With r2SCAN meta-GGA, we obtain for La2NiAg3 (Pmm2) a ħω_p (intraband, unscreened) of 3.97 eV, a smallest eigenvalue of the unscreened plasma frequency tensor of 3.58 eV, a lowest volume plasmon energy E_p of 10.40 eV, a negative of the ratio of the real to the imaginary part of the permittivity at 633 nm of 0.40, a solar absorptance α_s (opaque) of 38 % and a daylight transmittance of a 10 nm film of 32 %.

With r2SCAN meta-GGA, we obtain for LaRu4P4 (P4/mmm) a ħω_p (intraband, unscreened) of 2.88 eV, a smallest eigenvalue of the unscreened plasma frequency tensor of 2.49 eV, a lowest volume plasmon energy E_p of 17.49 eV, a solar absorptance α_s (opaque) of 50 %, a daylight transmittance of a 10 nm film of 26 % and a hyperbolic window width of 0.00 eV.

With r2SCAN meta-GGA, we obtain for Mg2PtZn6 (P-3m1) a ħω_p (intraband, unscreened) of 6.00 eV, a smallest eigenvalue of the unscreened plasma frequency tensor of 5.67 eV, a lowest volume plasmon energy E_p of 12.57 eV, a negative of the ratio of the real to the imaginary part of the permittivity at 633 nm of 1.1, a solar absorptance α_s (opaque) of 23 % and a daylight transmittance of a 10 nm film of 24 %.

Calculations on YCo2Zn5 (Immm) with r2SCAN meta-GGA yield a ħω_p (intraband, unscreened) of 3.73 eV, a smallest eigenvalue of the unscreened plasma frequency tensor of 3.15 eV, a lowest volume plasmon energy E_p of 13.29 eV, a negative of the ratio of the real to the imaginary part of the permittivity at 633 nm of 0.61, a solar absorptance α_s (opaque) of 34 % and a daylight transmittance of a 10 nm film of 22 %.

Calculations on Sc3Au4Al7 (C2/m) with r2SCAN meta-GGA yield a ħω_p (intraband, unscreened) of 3.57 eV, a smallest eigenvalue of the unscreened plasma frequency tensor of 2.57 eV, a lowest volume plasmon energy E_p of 14.93 eV, a negative of the ratio of the real to the imaginary part of the permittivity at 633 nm of 0.15, a solar absorptance α_s (opaque) of 40 % and a daylight transmittance of a 10 nm film of 24 %.

Calculations on Ni4AlGe (Pmc21) with r2SCAN meta-GGA yield a ħω_p (intraband, unscreened) of 2.94 eV, a smallest eigenvalue of the unscreened plasma frequency tensor of 2.40 eV, a lowest volume plasmon energy E_p of 19.12 eV, a negative of the ratio of the real to the imaginary part of the permittivity at 633 nm of 0.36, a solar absorptance α_s (opaque) of 39 % and a daylight transmittance of a 10 nm film of 30 %.

Calculations on ScInSn (Cmcm) with r2SCAN meta-GGA yield a ħω_p (intraband, unscreened) of 4.79 eV, a smallest eigenvalue of the unscreened plasma frequency tensor of 4.09 eV, a lowest volume plasmon energy E_p of 13.40 eV, a negative of the ratio of the real to the imaginary part of the permittivity at 633 nm of 0.14, a solar absorptance α_s (opaque) of 37 % and a daylight transmittance of a 10 nm film of 20 %.

With r2SCAN meta-GGA, we obtain for Sc7Rh2Se2 (Imm2) a ħω_p (intraband, unscreened) of 1.50 eV, a smallest eigenvalue of the unscreened plasma frequency tensor of 1.05 eV, a lowest volume plasmon energy E_p of 15.49 eV, a negative of the ratio of the real to the imaginary part of the permittivity at 633 nm of 0.05, a solar absorptance α_s (opaque) of 50 % and a daylight transmittance of a 10 nm film of 41 %.

With r2SCAN meta-GGA, we obtain for Ho4PdGa12 (Im-3m) a ħω_p (intraband, unscreened) of 3.66 eV, a lowest volume plasmon energy E_p of 14.47 eV, a negative of the ratio of the real to the imaginary part of the permittivity at 633 nm of 0.18, a solar absorptance α_s (opaque) of 33 %, a daylight transmittance of a 10 nm film of 15 % and an interband ε_2 averaged over 800–2500 nm of 61.

Calculations on YRuGa5 (P4/mmm) with r2SCAN meta-GGA yield a ħω_p (intraband, unscreened) of 4.96 eV, a smallest eigenvalue of the unscreened plasma frequency tensor of 4.71 eV, a lowest volume plasmon energy E_p of 14.83 eV, a negative of the ratio of the real to the imaginary part of the permittivity at 633 nm of 0.02, a solar absorptance α_s (opaque) of 42 % and a daylight transmittance of a 10 nm film of 25 %.

With r2SCAN meta-GGA, we obtain for Pt9AuSn2 (P4/mmm) a ħω_p (intraband, unscreened) of 4.21 eV, a smallest eigenvalue of the unscreened plasma frequency tensor of 3.38 eV, a lowest volume plasmon energy E_p of 23.26 eV, a negative of the ratio of the real to the imaginary part of the permittivity at 633 nm of 0.30, a solar absorptance α_s (opaque) of 37 % and a daylight transmittance of a 10 nm film of 17 %.

Calculations on Nb2NiTe2Se4 (C2/m) with r2SCAN+rVV10 yield a ħω_p (intraband, unscreened) of 1.95 eV, a smallest eigenvalue of the unscreened plasma frequency tensor of 0.61 eV, a lowest volume plasmon energy E_p of 19.34 eV, a solar absorptance α_s (opaque) of 60 %, a daylight transmittance of a 10 nm film of 40 % and a hyperbolic window width of 0.00 eV.

With r2SCAN meta-GGA, we obtain for GdRh (Pm-3m) a ħω_p (intraband, unscreened) of 3.93 eV, a lowest volume plasmon energy E_p of 11.27 eV, a negative of the ratio of the real to the imaginary part of the permittivity at 633 nm of 0.22, a solar absorptance α_s (opaque) of 42 %, a daylight transmittance of a 10 nm film of 40 % and an interband ε_2 averaged over 800–2500 nm of 42.

With r2SCAN meta-GGA, we obtain for Sc2Ni2Zn (Immm) a ħω_p (intraband, unscreened) of 4.23 eV, a smallest eigenvalue of the unscreened plasma frequency tensor of 2.82 eV, a lowest volume plasmon energy E_p of 13.52 eV, a negative of the ratio of the real to the imaginary part of the permittivity at 633 nm of 0.09, a solar absorptance α_s (opaque) of 41 % and a daylight transmittance of a 10 nm film of 26 %.

With r2SCAN meta-GGA, we obtain for Na5Mg2Tl4 (P2/m) a ħω_p (intraband, unscreened) of 4.62 eV, a smallest eigenvalue of the unscreened plasma frequency tensor of 3.00 eV, a lowest volume plasmon energy E_p of 9.23 eV, a negative of the ratio of the real to the imaginary part of the permittivity at 633 nm of 0.98, a solar absorptance α_s (opaque) of 27 % and a daylight transmittance of a 10 nm film of 39 %.

With r2SCAN meta-GGA, we obtain for YPtAu2 (I4/mmm) a ħω_p (intraband, unscreened) of 5.06 eV, a smallest eigenvalue of the unscreened plasma frequency tensor of 4.87 eV, a lowest volume plasmon energy E_p of 12.05 eV, a solar absorptance α_s (opaque) of 47 %, a daylight transmittance of a 10 nm film of 25 % and a hyperbolic window width of 0.00 eV.

With r2SCAN meta-GGA, we obtain for Nb3W5 (Im-3m) a ħω_p (intraband, unscreened) of 7.58 eV, a lowest volume plasmon energy E_p of 14.88 eV, a negative of the ratio of the real to the imaginary part of the permittivity at 633 nm of 0.23, a solar absorptance α_s (opaque) of 35 %, a daylight transmittance of a 10 nm film of 21 % and an interband ε_2 averaged over 800–2500 nm of 30.

Calculations on YRh6Ge3Si (P-6m2) with r2SCAN meta-GGA yield a ħω_p (intraband, unscreened) of 3.25 eV, a smallest eigenvalue of the unscreened plasma frequency tensor of 3.15 eV, a lowest volume plasmon energy E_p of 19.75 eV, a solar absorptance α_s (opaque) of 45 %, a daylight transmittance of a 10 nm film of 24 % and a hyperbolic window width of 0.00 eV.

Calculations on RhIrZn2 (Fm-3m) with r2SCAN meta-GGA yield a ħω_p (intraband, unscreened) of 7.63 eV, a lowest volume plasmon energy E_p of 14.88 eV, a negative of the ratio of the real to the imaginary part of the permittivity at 633 nm of 0.19, a solar absorptance α_s (opaque) of 33 %, a daylight transmittance of a 10 nm film of 36 % and an interband ε_2 averaged over 800–2500 nm of 12.

With r2SCAN+rVV10, we obtain for BiSn4Se5 (I4) a ħω_p (intraband, unscreened) of 3.17 eV, a smallest eigenvalue of the unscreened plasma frequency tensor of 2.43 eV, a lowest volume plasmon energy E_p of 15.88 eV, a solar absorptance α_s (opaque) of 42 %, a daylight transmittance of a 10 nm film of 11 % and a hyperbolic window width of 0.00 eV.

With r2SCAN meta-GGA, we obtain for Fe3Rh4Zn (Pmmm) a ħω_p (intraband, unscreened) of 4.66 eV, a smallest eigenvalue of the unscreened plasma frequency tensor of 4.39 eV, a solar absorptance α_s (opaque) of 41 %, a daylight transmittance of a 10 nm film of 15 %, a hyperbolic window width of 0.00 eV and an interband ε_2 averaged over 800–2500 nm of 23.

Calculations on YSc2Al9 (P4/mmm) with r2SCAN meta-GGA yield a ħω_p (intraband, unscreened) of 5.73 eV, a smallest eigenvalue of the unscreened plasma frequency tensor of 5.64 eV, a lowest volume plasmon energy E_p of 15.34 eV, a solar absorptance α_s (opaque) of 40 %, a daylight transmittance of a 10 nm film of 12 % and a hyperbolic window width of 0.00 eV.

Calculations on Sc4Rh12P (Im-3m) with r2SCAN meta-GGA yield a ħω_p (intraband, unscreened) of 4.16 eV, a lowest volume plasmon energy E_p of 10.07 eV, a negative of the ratio of the real to the imaginary part of the permittivity at 633 nm of 0.23, a solar absorptance α_s (opaque) of 36 %, a daylight transmittance of a 10 nm film of 24 % and an interband ε_2 averaged over 800–2500 nm of 52.

With r2SCAN meta-GGA, we obtain for Ru2TaSi (I4/mmm) a ħω_p (intraband, unscreened) of 4.42 eV, a smallest eigenvalue of the unscreened plasma frequency tensor of 2.45 eV, a lowest volume plasmon energy E_p of 22.22 eV, a solar absorptance α_s (opaque) of 49 %, a daylight transmittance of a 10 nm film of 19 % and a hyperbolic window width of 0.64 eV.